DFT results

At the TASK level, an N dangling bond (backed by two Si) with S in place of the N near the interface of SiO2 on Si3N4 (4.4 Å deep in a-Si3N4, measured from interface 1) (remark: one site in one model; one charge is only metastable; the glass itself may hold the carrier; the same calculation in HSE06 missed its lab check) shows a (+2/+1) charge transition level above the a-Si3N4 VBM of -0.36 eV, a (+2/0) charge transition level above the a-Si3N4 VBM of -0.33 eV and a (+1/0) charge transition level above the a-Si3N4 VBM of -0.31 eV.
At the TASK level, an N vacancy near the interface of amorphous Al2O3 on amorphous Si3N4 (1.8 Å into the amorphous Si3N4 from interface 2, at a site bonded to 3 Si) (remark: one site in one model; the glass itself may hold the carrier; the same calculation in HSE06 missed its lab check) shows a (+3/+1) charge transition level above the a-Si3N4 VBM of 0.49 eV.